First-principles data

| compound | space group | system | method | remark | electron work function [eV] | experimental value |
|---|---|---|---|---|---|---|
| VTiO₄(010) surface | Cmmm, #65 | 6.5 Å slab | PBEsol | - | 5.2 | - |
| TaTiSi₄(010) surface | Amm2, #38 | 3.5 Å slab | PBEsol | - | 4.7 | - |
| A7 Sb(112̄0) surface | - | 10.9 Å slab | optB88-vdW | doubtful | 4.5 | Sb (R-3m): work function 4.55 eV (polycrystal, preferred literature value) |
| rock-salt LaAs(110) surface | - | 15.3 Å slab | PBE | - | 3.4 | - |